[r2SCAN molecular dynamics] initially bare Mo(110), then modified (added F: 3.6 per nm²), recoil ejection of MoF from the surface, kick along the outward normal to the group MoF as a whole with ligands that it shared with its neighbours, which has 10 Mo-Mo and 2 F-Mo bonds to the surface and whose Mo lies 1.43 Å below the highest atom, 0.84 nm² cell at 0 K, one trajectory after a recoil of 9.093 eV: change in MoF height from 0 to 14.61 fs = 0.55 Å, change in MoF height from 0 to 29.61 fs = 1.06 Å, change in MoF height from 0 to 46.19 fs = 1.55 Å, change in MoF height from 0 to 64.3 fs = 2.03 Å, change in MoF height from 0 to 85.42 fs = 2.50 Å, change in MoF height from 0 to 114.84 fs = 3.04 Å